DFT results

SrMgZn2H4F4 in Cmmm | PET-MAD-S 1.6+D3(BJ) (machine-learned potential) (remark: doubtful: the cell and its end members may not have kept one structure) | energy of mixing from SrMgZn2F8 and SrMgZn2H8 in the Cmmm structure: -9.820 meV/atom